compound  system  functional  remark  stable defect charge at E_F − E_V = 0, with E_V that of Ge [e]  stable charge state with the Fermi level at the conduction band minimum of Ge [e]
H_i in the interfacial region of Al2O3 on Ge(001)  7.0 Å into the Ge from interface 2, the lower (001) face of Ge against Al2O3, bonded to 2 Ge at charge +1, bonded to 1 Ge at charge -1  TASK  one site in one model; shallow levels aren't counted  1  -1
Ge3≡Ge• center with its central Ge replaced by N near the interface between GeO2 and Ge(001)  1.4 Å into the Ge from interface 2  HISS  one site in one model; shallow levels aren't counted  0.00  -2